## ordered Mg0.5Zn0.5O [Pmc21, No. 26], Mg-site Cr, alloy with ordered site occupancies
HSE06 results
r_min(Cr–O), charge state q = +2: 1.78 Å
off-centre displacement of the Cr atom at charge +2: 0.01 Å
r_min(Cr–O), charge state q = +1: 1.88 Å
off-centre displacement of the Cr atom at charge +1: 0.07 Å
r_min(Cr–O), charge state q = 0: 1.97 Å
off-centre displacement of the Cr atom at charge 0: 0.02 Å